Calculated properties

compound, space group, case, theory, remark, ΔEf [eV], experiment
Rh, Fm-3m, neutral Rh vacancy, r2SCAN+rVV10 on rescaled r2SCAN geometries, not checked against measurements, 2.00, "Rh (Fm-3m): vacancy formation energy 1.9 eV (from non-linear high-temperature specific heat, modulation calorimetry)"
trinickel silicide, #221, "neutral missing Ni atom, reference state for the removed atom: pure Ni", r2SCAN, not checked against measurements, 1.58, -
niobium trialuminide, #139, "neutral missing Nb atom, reference state for the removed atom: pure Nb", RPBE on rescaled r2SCAN geometries, not checked against measurements, 2.37, -
dititanium nitride, #136, "neutral missing N atom, reference state for the removed atom: pure N", RPBE on rescaled r2SCAN geometries, not checked against measurements, 3.74, -
tantalum heminitride, #162, "neutral missing Ta atom, reference state for the removed atom: pure Ta", r2SCAN+rVV10 on rescaled r2SCAN geometries, not checked against measurements, 2.65, -
molybdenum hemicarbide, #60, "neutral missing Mo atom, reference state for the removed atom: pure Mo", PBEsol on rescaled r2SCAN geometries, not checked against measurements, 2.91, -
vanadium(IV) carbide, #225, "neutral missing vanadium atom, reconstructed, host C atoms displaced from their lattice sites, V chemical potential referenced to elemental V", RPBE on rescaled r2SCAN geometries, "not checked against measurements; run without spin, though r2SCAN would give the crystal moments", 3.62, -
dinickel silicide, #62, "neutral missing Si atom, reference state for the removed atom: pure Si", RPBE on rescaled r2SCAN geometries, not checked against measurements, 1.83, -
cobalt metal, #194, "neutral vacancy, ferromagnetically ordered", r2SCAN on rescaled RPBE geometries, not checked against measurements; this functional tends to overestimate metals' moments, 1.81, "Co (fcc, Fm-3m): vacancy formation energy 1.25 eV (polycrystal, 833 to 1333 K, inferred from quenched-in internal friction, attribution to single vacancies uncertain, quenching)"
osmium, #194, neutral vacancy, r2SCAN+rVV10 on rescaled r2SCAN geometries, not checked against measurements, 3.50, -
iridium monosilicide, #62, "neutral missing Si atom, reference state for the removed atom: pure Si", PBEsol on rescaled r2SCAN geometries, not checked against measurements, 3.63, -
wolfram, #223, "neutral vacancy, lowest-energy W site", r2SCAN+rVV10 on rescaled r2SCAN geometries, not checked against measurements, 3.92, "W (bcc, Im-3m): vacancy formation energy 3.95 eV"
AlTi2C, #194, "neutral missing Ti atom, after reconstruction, one Al atom transferred from its own sublattice to the Ti sublattice, pure titanium as the reference for the removed Ti", r2SCAN+rVV10 on rescaled r2SCAN geometries, not checked against measurements, 4.66, -